{"compound": "bare RuAl(110)", "system": "surface Ru atom (bonded to 6 Al and 4 Ru, and to N of the adsorbate; 0.2 Å above the adsorbate-free surface's top heavy atom; one of 2 alike) beside intact adsorbed NH2, coverage 1.00 per nm²", "method": "r²SCAN+rVV10", "shortest Ru–Al bond [Å]": 2.59, "largest bonded Ru–Al distance [Å]": 2.75, "min. Ru-Ru bond distance [Å]": 2.87, "longest Ru–Ru bond [Å]": 3.09, "length of the Ru-N bond to the adsorbed species [Å]": 2.09}